Calculated properties

We ran LAK on r2SCAN geometries on a Zn atom (bonded to 4 O; 3.09 Å from the defect) at interstitial H (charge +1; as a hydroxyl; nearest metals Ga at 2.4 Å, Zn at 2.4 Å, Zn at 2.5 Å, Ga at 2.6 Å and Zn at 2.7 Å) in amorphous GaZnO_x (Ga/Zn = 1/5) (remark: such values missed their lab check; a learned potential made the glass) and found that its quadrupole coupling C_Q of ⁶⁷Zn is -29.1 MHz.